Computed values

ωB97M-V//r2SCAN+rVV10 gives hydroxylated monoclinic HfO2(-111) (2.3 terminal OH and 2.3 bridging OH per nm²) with adsorbed CH2 (coverage 0.76 per nm², reacted: CH3 (with H from the surface, on O)) (remark: not checked against measurements; other products may be lower) an E_ads for reactive adsorption from the gas phase (negative if exothermic) of -4.01 eV.

r2SCAN+rVV10 predicts that pyridine adsorbed on Ir(111), with a quarter layer of O in fcc hollows (2×2) (coverage 0.98 per nm², reacted: split into C5H4N (on Ir and O) and H (on Ir), 1 C-H bond opened) (remark: not checked against measurements; other products may be lower) has an E_ads for reactive adsorption from the gas phase (negative if exothermic) of -2.43 eV.

rev-vdW-DF2 gives SiMe2Cl2 adsorbed on bare RuAl(110) (coverage 1.00 per nm², reacted: split into SiC2H6 (on Ru) and 2 × Cl (on Al and Ru), 2 Si-Cl bonds opened) (remark: the same calculation in r2SCAN+rVV10 missed its lab check; other products may be lower) an E_ads for reactive adsorption from the gas phase (negative if exothermic) of -2.48 eV.

rev-vdW-DF2//r2SCAN+rVV10 gives XeF2 adsorbed on bare monoclinic ZrO2(-111) (coverage 0.75 per nm², reacted: split into Xe (on Zr) and 2 × F (on Zr), 2 Xe-F bonds opened) (remark: not checked against measurements; other products may be lower) an E_ads for reactive adsorption from the gas phase (negative if exothermic) of -2.46 eV.

RPBE-D3//r2SCAN+rVV10 gives CF2 adsorbed on F-terminated Si(100)-(2×1) with one F per dimer atom (coverage 0.85 per nm², reacted: its C on 2 Si, inserted into a surface bond, and in the surface 1 Si-Si bond opened) (remark: not checked against measurements; other products may be lower) an E_ads for reactive adsorption from the gas phase (negative if exothermic) of -2.19 eV.

rev-vdW-DF2 predicts that HNMe2 adsorbed on TiN(111), with a full layer of O in the places of the next N, and H on one O in three (coverage 1.08 per nm², reacted: C2H8N (with H from the surface, unbound)) (remark: not checked against measurements; an idealized termination; other products may be lower) has an E_ads for reactive adsorption from the gas phase (negative if exothermic) of -1.09 eV.

HSE06-D3//r2SCAN+rVV10 gives Hf(NEt2)4 adsorbed on α-cristobalite SiO2(101) with 4.9 single silanols per nm² (coverage 0.61 per nm², reacted: HfC16H41N4 (with H from the surface, on O)) (remark: the same calculation in r2SCAN+rVV10 missed its lab check; other products may be lower) an E_ads for reactive adsorption from the gas phase (negative if exothermic) of -1.96 eV.

rev-vdW-DF2//r2SCAN+rVV10 predicts that adsorption system of SiH2I2 on hydroxylated Y2O3(111) (bixbyite), 3.1 bridging OH nm^-2 (coverage 0.52 per nm², reacted: split into SiH2 (on O) and 2 × I (on Y), 2 I-Si bonds opened) (remark: not checked against measurements; other products may be lower) has an E_ads for reactive adsorption from the gas phase (negative if exothermic) of -4.41 eV.